Computed values

crystal & space group & method & remark & mixing enthalpy with respect to I212121 AgAlSTe and I212121 NaAlSTe [meV atom⁻¹] \\
\hline
monoclinic NaAgAl₂S₂Te₂ & C2, no. 5 & DFT (r2SCAN) & doubtful: the cell and its end members may not have kept one structure & 1.103 \\